When nitrogen substituting for oxygen complexed with the aluminum vacancy (NO–VAl) in θ-Al2O3 (charge -3, spin 1/2, on the Al site with 4 O at a mean 1.77 Å and the O site with 3 Al at a mean 1.83 Å, about Cs symmetry, nucleus: O with 4 Al at 1.80 to 2.03 Å, 2.46 Å from the atom with the most spin, mean of 2 alike) is calculated with HSE, the isotropic ¹⁷O hyperfine coupling a is -17.1 MHz, the axial ¹⁷O hyperfine coupling b (A∥ = a + 2b) is -5.21 MHz, the quadrupole coupling eQVzz/h of ¹⁷O is 1.15 MHz, the field-gradient asymmetry η is 0.64, the net spin on the atom (in its Voronoi cell) is 0.029 electrons and the net s spin on the atom (in its PAW sphere) is 0.002 electrons.